DFT results

With HSE06, we obtain for neutral interstitial Se in Mg2 Se1 Te1 (R3m) (52-atom cell) a computed widest gap near the Fermi level of 2.716 eV and a computed gap between filled and empty levels of 2.716 eV. Calculations on a neutral In-on-Hf antisite in HfPt4In (P21/m) (24-atom cell) with r2SCAN yield a density of states within about 0.4 eV of the Fermi level of 0.416 states/eV per atom. With PBEsol, we obtain for a Nb-on-Pt substitution in Pt1 S7 Sn3 Te1 (R3m) (1 in 4) (remark: doubtful) a net spin moment of the cell of 0.500 μB and a largest spin moment on one atom of 0.186 μB. With HSE06, we obtain for O4 S1 Te1 (Ima2) an energy of formation of -1.05 eV/atom. Calculations on Mg2WRh3 intermetallic (P4/mmm) with PBEsol yield a density of states within about 0.4 eV of the Fermi level of 0.616 states/eV per atom. With LDA, we obtain for a nanosheet of silver tungsten selenide Ag2WSe4 (I-42m) (1 layer) an ionization energy of 5.36 eV. With PBEsol, we obtain for neutral Zn on the Pd site in Pd2NiZn intermetallic (P4/mmm) (32-atom cell, from the pure elements) a defect formation energy of 0.17 eV. With r2SCAN, we obtain for the indium copper oxide InCu3O2 (Cmce) a bulk modulus of 59 GPa. With r2SCAN+D3(BJ)-ATM, we obtain for Ag2InSe2S (Cc) a density of states within about 0.4 eV of the Fermi level of 0.522 states/eV per atom. With MACE-MPA-0 (machine-learned potential), we obtain for Zr4FeRu3Co16 (P-43m) a bulk modulus of 177 GPa. With HSE06, we obtain for the (110) face of Pd5Al6 intermetallic (C2/m) (11.0 Å film) a density of states within about 0.2 eV of the Fermi level of 0.350 states/eV per atom. With PET-MAD-S 1.6 (machine-learned potential), we obtain for TlAlPo2 (I4/mcm) a volume of 34.7 Å³/atom. With r2SCAN, we obtain for the tantalum niobium carbide TaNb15C8 (Cm) a density of states within about 0.4 eV of the Fermi level of 0.363 states/eV per atom. With HSE12s, we obtain for a (100)-oriented slab of cobalt silicide Co3Si (about 8 Å thick, with Fe for the outermost Co) (remark: doubtful: the cells may differ in a second way, such as a distortion that only some of them made, so their differences needn't come from the stated change) a largest spin moment on one atom of 3.346 μB. Calculations on a (001) film of Mg2Sc2Zr (about 11 Å thick (on the ordered crystal's own axes), with Hg for the outermost Mg) with HSE06 yield a density of states within about 0.2 eV of the Fermi level of 0.748 states/eV per atom. Calculations on Ta3W2Mo2 intermetallic (P-1) with r2SCAN yield a lattice constant a of 2.816 Å, a lattice constant b of 6.942 Å, a lattice constant c of 6.946 Å, a density of 15.77 g/cm³, a mean distance to the nearest neighbour of 2.725 Å and a shortest distance between two atoms of 2.704 Å.